First-principles data

aqueous [Ni(C2H8N2)(OH)(H2O)3]⁺, octahedral, triplet, ligand bound by 2 amine N; ligand, in any protonation state: ethylenediamine / ωB97M-V/SMD//B3LYP-D4 with no outer waters / Wiberg bond index between Ni and the amine N of the ligand: 0.23 / Wiberg index for the nickel–hydroxide bond: 0.25 / lowest Ni–H2O bond order (Wiberg): 0.12 / maximum Ni–OH₂ Wiberg bond index: 0.14